Calculated properties

When antimony trioxide (space group No. 132) is calculated with PBEsol (remark: doubtful), the density of states within about 0.2 eV of the Fermi level is 0.115 states/eV per atom.
We ran LDA on C15 Al2Sc (space group No. 227) and found that its density of states within about 0.2 eV of the Fermi level is 0.618 states/eV per atom.
We ran r²SCAN+rVV10 on Y4Te3 (space group No. 166) and found that its density of states within about 0.2 eV of the Fermi level is 0.589 states/eV per atom.
When Hf2S2SeTe (space group No. 156) (lattice fixed to that of Mo2S2SeTe) is calculated with LDA, the density of states within about 0.2 eV of the Fermi level is 0.682 states/eV per atom.
When MoO2Se (space group No. 123) is calculated with PBE, the density of states within about 0.2 eV of the Fermi level is 0.182 states/eV per atom, the mean Fermi velocity is 4.683 10⁵ m/s, the shear modulus (Hill average) is 71.66 GPa, the Young's modulus (Hill average) is 183.3 GPa, the elastic constant C11 is 456.8 GPa and the elastic constant C12 is 34.72 GPa.
We ran PBE+rVV10L on delta2-molybdenum mononitride ((0001)-plane biaxial strain: +1.5%, cell clamped out of plane) and found that its density of states within about 0.2 eV of the Fermi level is 0.497 states/eV per atom, its mean Fermi velocity is 6.678 10⁵ m/s, its energy relative to the unstrained cell is 10.25 meV/atom and its mean in-plane stress, positive in tension is 11.07 GPa.
We ran LDA on Al2WTi (space group No. 65) and found that its density of states within about 0.2 eV of the Fermi level is 0.520 states/eV per atom and its mean Fermi velocity is 4.256 10⁵ m/s.
When a two-dimensional crystal of GaAgSSe is calculated with LDA, the density of states within about 0.2 eV of the Fermi level is 0.636 states/eV per atom.
We ran optB88-vdW on Nb2ZrHfN4 (space group No. 25) ((001)-plane biaxial strain: +1%) and found that its density of states within about 0.2 eV of the Fermi level is 0.435 states/eV per atom.
When gallium nitride (space group No. 187) is calculated with PBE+D3(BJ), the density of states within about 0.2 eV of the Fermi level is 0.261 states/eV per atom, the mean Fermi velocity is 4.898 10⁵ m/s and the energy relative to the P63mc structure is 642.6 meV/atom.
When Ni2Pd3MnFe2 (space group No. 47) is calculated with optB88-vdW (remark: not the ground state), the density of states within about 0.2 eV of the Fermi level is 0.908 states/eV per atom, the spin polarisation near the Fermi level is -7.89 % and the largest spin moment on one atom is 2.831 μB.
When PbSiSb2 (space group No. 160) is calculated with rev-vdW-DF2, the density of states within about 0.2 eV of the Fermi level is 0.299 states/eV per atom and the mean Fermi velocity is 5.108 10⁵ m/s.
When Ir2NbTa (space group No. 123) ((001)-plane biaxial strain: -0.8%) is calculated with r2SCAN, the density of states within about 0.2 eV of the Fermi level is 0.750 states/eV per atom, the energy relative to the unstrained cell is 3.072 meV/atom and the mean in-plane stress, positive in tension is -3.648 GPa.
We ran revPBE on Nb2V3C5 (space group No. 139) and found that its density of states within about 0.2 eV of the Fermi level is 0.544 states/eV per atom.
We ran SCAN on GaZnMn6C2 (space group No. 123) and found that its density of states within about 0.2 eV of the Fermi level is 0.618 states/eV per atom, its spin polarisation near the Fermi level is -15.59 % and its largest spin moment on one atom is 3.038 μB.
When Ta2VMoC2 (space group P3m1) is calculated with WC, the density of states within about 0.2 eV of the Fermi level is 0.433 states/eV per atom.